Task: estimate the r2SCAN+rVV10 result for t-Hf0.5Zr0.5O2:Ba (P42/nmc) with 3.12% Ba on the cation sublattice and 1.56% charge-compensating V_O on the O sublattice (epitaxially strained to the (001) plane of the polar phase at 0% biaxial strain, in its own lowest-energy orientation, single Zr16Hf15BaO63 SQS) (remark: the tetragonal cell is distorted, and is tetragonal only on average).
Answer: mean Born effective charge of Ba 2.80 e, mean Born effective charge of Hf 5.25 e, mean Born effective charge of Zr 5.36 e and mean Born effective charge of O -2.66 e

Task: estimate the r2SCAN+rVV10 result for t-HfO2:Ba (P42/nmc) with 3.12% Ba on the cation sublattice and 1.56% charge-compensating V_O on the O sublattice (zero external stress, random alloy modelled by one Hf31BaO63 SQS) (remark: the tetragonal cell is distorted, and is tetragonal only on average).
Answer: mean Born effective charge of Ba 2.79 e, mean Born effective charge of Hf 5.24 e and mean Born effective charge of O -2.62 e

Task: estimate the r2SCAN+rVV10 result for polar orthorhombic (Pca21) ZrO2 with Ba on 3.12% of the cation sites and compensating vacancies on 1.56% of the O sites ((111) film, -3% biaxial strain, one Zr31BaO63 SQS).
Answer: mean Born effective charge of Ba 2.89 e, mean Born effective charge of Zr 5.35 e and mean Born effective charge of O -2.68 e

Task: estimate the r2SCAN+rVV10 result for polar orthorhombic (Pca21) HfO2 with Ba on 9.38% of the cation sites and compensating vacancies on 4.69% of the O sites (zero external stress, random alloy modelled by one Hf29Ba3O61 SQS) (remark: a more distorted form of the stress-free polar phase is lower).
Answer: mean Born effective charge of Ba 2.91 e, mean Born effective charge of Hf 5.12 e and mean Born effective charge of O -2.58 e